Q: What does optB88-vdW//r2SCAN+rVV10 give for the reaction O-H* + Mo(PhEt)2 → O-Mo(PhEt)(PhEt·H)* (Mo(PhEt)2 = bis(ethylbenzene)molybdenum) at a full inhibitor layer of acetylacetone (enol) (bound by Hacac + OH* → C5H7O2* + H2O; 3.6 per nm²), less one molecule per cell, on OH-terminated amorphous Al2O3 (7.2 OH nm⁻²) (simulation cell cross-section 1.11 nm²) (remark: not checked against measurements; one patch of a glass that a learned potential made; the slab has a lower form)?
A: The reaction energy (from the separated reactants to the adsorbed products) is 0.95 eV.